crystal  symmetry  method  result
K2CaP4O12  I-4  DFT (r2SCAN)  hole effective mass in the ab plane 20 m0; effective hole mass along the crystallographic c axis 10 m0
Li4CrW2SbO12  P1  r2SCAN+U  valence-band hole effective mass at an angle of 6° to the reciprocal axis a* 2.0 m0; hole effective mass at 6° from the b axis 5.8 m0
Li10N3I  #187  DFT (r2SCAN)  hole effective mass in the ab plane 1.6 m0; effective hole mass along the crystallographic c axis 3.0 m0
SrCaZr2O6  #65  DFT (r2SCAN)  effective hole mass along the crystallographic c axis 0.96 m0; hole mass along the b-axis 2.0 m0; hole eff. mass (a direction) 2.6 m0
C9H14Cl3HgN  #40  r2SCAN+rVV10  hole eff. mass (a direction) 1.1 m0; hole mass along the b-axis 19 m0; effective hole mass along the crystallographic c axis 26 m0
MnFeF5·2H2O  Imma  r2SCAN+U  hole eff. mass (a direction) 5.9 m0; hole mass along the b-axis 8.7 m0; effective hole mass along the crystallographic c axis 11 m0
C17H15N3O4S  #2  r2SCAN+rVV10  hole effective mass mh* at 4° to the [1−10] axis 1.5 m0; hole effective mass mh* at 11° to the [110] axis 39 m0
Fr2Li2CoO4  #2  r2SCAN+U  hole effective mass at 8° from the b axis 5.0 m0; mh at 19° to [100] 37 m0